## gas-phase reaction Ga(guan)3 → Ga(guan)2 + guan, guan: N,N'-diisopropyl-2-dimethylamidoguanidinato
PBE0-D3(BJ) results
shortest Ga-N separation between the reactant's central atom and its leaving ligand: 2.066 Å
longest Ga-N bond length to the leaving ligand in the reactant: 2.110 Å
total Wiberg-Mayer bond order to the leaving ligand: 0.90
Bader fragment charge of the leaving ligand before dissociation: -0.62 e
non-ZPE-corrected dissociation energy to fragments in their unrelaxed geometries: 437 kJ mol⁻¹